Simulation summary

CaMgGa3 (I-4m2) (on the lattice of CaZnGa3) was studied in HSE06 hybrid DFT (remark: without LO-TO splitting), where its maximum zone-center phonon frequency (no LO-TO splitting) equals 286 cm⁻¹.

Within r2SCAN meta-GGA, SnBiAgS₄ (Imma) (remark: without LO-TO splitting) is found to have a maximum zone-center phonon frequency (no LO-TO splitting) of 311 cm⁻¹.

Within BEEF-vdW, fluorite-type Sn₂Pt (remark: without LO-TO splitting) is found to have a maximum zone-center phonon frequency (no LO-TO splitting) of 128 cm⁻¹.

ZnCuScMg (F4̄3m) was studied in PET-MAD-S 1.6 (machine-learned potential) (remark: without LO-TO splitting), where its maximum zone-center phonon frequency (no LO-TO splitting) equals 251 cm⁻¹.

Within r2SCAN meta-GGA, CaO₂ (C2/c) (remark: without LO-TO splitting) is found to have a maximum zone-center phonon frequency (no LO-TO splitting) of 892 cm⁻¹.

Within r2SCAN meta-GGA, V₂ZrO₄ (Imma) (in the unit cell of TiV₂O₄) (remark: without LO-TO splitting) is found to have a maximum zone-center phonon frequency (no LO-TO splitting) of 761 cm⁻¹.

In₈Mg (I4/mmm) was studied in PET-OMat-S (machine-learned potential) (remark: without LO-TO splitting), where its maximum zone-center phonon frequency (no LO-TO splitting) equals 128 cm⁻¹.

Ga₂MgTe₄ (P4̄2m) was studied in SOGGA (remark: without LO-TO splitting), where its maximum zone-center phonon frequency (no LO-TO splitting) equals 277 cm⁻¹.

SnLiCsBr₄Cl₂ (C2) was studied in DFT (PBEsol) (remark: without LO-TO splitting), where its maximum zone-center phonon frequency (no LO-TO splitting) equals 291 cm⁻¹.

InPd₉Sb₂ (P3̄m1) (shear strain of +4.5% between the [0001] and [11̄00] directions) was studied in DFT (PBEsol) (remark: without LO-TO splitting), where its maximum zone-center phonon frequency (no LO-TO splitting) equals 211 cm⁻¹.

TiHfN₂O (I4mm) ((110) biaxial strain, ε = +1.6%) was studied in r2SCAN meta-GGA (remark: without LO-TO splitting), where its maximum zone-center phonon frequency (no LO-TO splitting) equals 766 cm⁻¹.

In₄Cu₃ (Cmmm) was studied in DFT (PBEsol) (remark: without LO-TO splitting), where its maximum zone-center phonon frequency (no LO-TO splitting) equals 176 cm⁻¹.